Calculated properties

According to HSE06, a configurationally random alloy of HgxZn1−xSe (x = 0.743) in F-43m has a calculated band-gap energy of 0.39 eV.
At the HSE06 level, the random-alloy phase of CuBSe0.219S1.781 in I-42d, tetragonal shows a calculated band-gap energy of 2.66 eV.
According to HSE06, a random alloy of CuAlTe0.208S1.792 in I-42d has a calculated band-gap energy of 2.79 eV.
At the HSE06 level, a configurationally random alloy of HfxZr1−xS3 (x = 0.1) in P2_1/m shows a calculated band-gap energy of 1.97 eV.
At the r2SCAN+rVV10 level, Tb2S2IBr in Pmm2 (remark: 4f levels left out) shows a calculated band-gap energy of 2.99 eV.
According to r2SCAN, Sc5SiS5 in C2/m has a calculated band-gap energy of 0.00 eV.
At the HSE06 level, a configurationally random alloy of PtxPo1−xS2 (x = 0.629) in P-3m1 shows a calculated band-gap energy of 1.37 eV.
According to r2SCAN, cubic Y2O3 in Ia-3 has a calculated band-gap energy of 4.67 eV. Measurements on Y2O3 (Ia-3) find a band gap of 5.6 eV (cubic).
According to HSE06, a configurationally random alloy of CoPtxSn1−xF6 (x = 0.75) in R-3 has a calculated band-gap energy of 3.48 eV.
At the HSE06 level, a configurationally random alloy of LaVxPd1−xO3 (x = 0.75) in P2_1/c shows a calculated band-gap energy of 0.66 eV.
At the HSE06 level, a configurationally random alloy of MgTe1−xSex (x = 0.625) in P6_3mc shows a calculated band-gap energy of 3.10 eV.
At the HSE06 level, a configurationally random alloy of ZrxSn1−xO2 (x = 0.875) in P2_1/c shows a calculated band-gap energy of 5.08 eV.